Calculated properties

We ran DFT-r2SCAN on an Ag dopant on a Cu site (site 3 of 3) in Zn3Cu2Ni (P-3m1, No. 164) (1/12 substitution) and found that its substitution energy is 0.47 eV.
We ran DFT (LDA) on H2HgNBr (Pmma, No. 51) and found that its bulk modulus is 47 GPa.
We ran PET-MAD-S 1.6 (machine-learned potential) on the (001) surface of AgZn4 (Immm) (13.6 Å film) and found that its surface energy σ is 1.19 J/m^2.
When Ga substituting for Al (8-fold site) in CoAgAl3 (P3m1) (1 in 18) is calculated with r2SCAN+SOC, the substitution energy is 0.26 eV.
When the neutral C vacancy (site 1 of 6) in WNb3Si2C6 (P3m1, No. 156) (relative to the pure elements, supercell of 36 atoms) is calculated with DFT-PBEsol, the formation enthalpy is 1.38 eV.
When ZrVSe4 (P21) is calculated with HSEsol, the electronic density of states near the Fermi level (within about 0.4 eV) is 0.147 states/eV per atom, the spin polarisation in the vicinity of the Fermi level is 62.11 % and the largest on-site spin moment is 1.642 μ_B.
We ran DFT-r2SCAN on the (11-20) surface of Ta4AuC2As (P-6m2) (4.8 Å film) and found that its work function φ is 4.12 eV.
When ScB2C (Pmma, No. 51) is calculated with DFT-PBEsol, the electronic density of states near the Fermi level (within about 0.4 eV) is 0.258 states/eV per atom.
We ran DFT-r2SCAN on the (110) facet of FeAgCs2Cl6 double perovskite (10.7 Å thick) (remark: not the ground state) and found that its surface energy σ is 0.24 J/m^2.
When SrO3 (Aea2) is calculated with DFT-HSE06 (remark: doubtful: it includes the strain energy of another functional's geometry), the formation energy from the elements is -1.42 eV per atom.
When SnRhZrLi (F-43m, No. 216) is calculated with HISS+SOC, the calculated direct band gap is 2.337 eV.
When a Sb dopant on a Si site in wurtzite-kesterite ZnCu2SiS4 (1/4 substitution) is calculated with DFT-r2SCAN, the net spin magnetisation per cell is 1 μ_B and the largest on-site spin moment is 0.139 μ_B.
We ran evGW@r2SCAN on Sr3SeTe2 (P-3m1, No. 164) and found that its calculated VBM–CBM gap is 3.19 eV.
We ran WC on Al2SeSTe (Cc, No. 9) (remark: doubtful) and found that its electron effective mass m* is 0.43 mₑ.
We ran r2SCAN+SOC on the (110) surface of Ge3C2 (Imm2) (4.9 Å film) (remark: doubtful) and found that its work function φ is 5.11 eV.
We ran DFT-PBEsol on VNb2TaC2 (P3m1, No. 156) and found that its shear modulus (VRH average) is 94.38 GPa, its VRH-averaged elastic modulus E is 250.1 GPa, its elastic stiffness coefficient c11 is 447.1 GPa, its elastic stiffness coefficient c12 is 145.2 GPa, its elastic stiffness coefficient c13 is 131.1 GPa and its elastic stiffness coefficient c33 is 435.0 GPa.